{"compound": "double perovskite Ba2MgMoO6", "system": "molybdenum on the magnesium site (MoMg)", "method": "r2SCAN with HSE06 band edges", "remark": "further charges may be stable", "number of singly occupied orbitals in the +4 charge state": 0.00, "number of singly occupied orbitals in the +3 charge state": 1}